| Crystal | Case | Method | Remark | Distance of the departing oxygen atom from the attacked niobium atom [Å] | Distance of the molecule's oxygen atom from the attacked niobium atom [Å] | Separation of the migrating hydrogen from the molecule-derived oxygen [Å] | Distance between the leaving O and the transferred H [Å] |
|---|---|---|---|---|---|---|---|
| amorphous Nb2O5 | reaction Nb-O + CH3OH → Nb-OCH3 + H-O of one molecule with one Nb-O bond, at one 3.39 Å bond picked for a low transition state, with the attacked Nb bonded to 5 O, and the leaving O to 2 Nb at angles of 113° and 134° to the bond, in the product | r2SCAN+rVV10 | a learned potential made the glass; other bonds change too; the attacked bond doesn't fully break | 3.49 | 2.07 | 2.99 | 0.98 |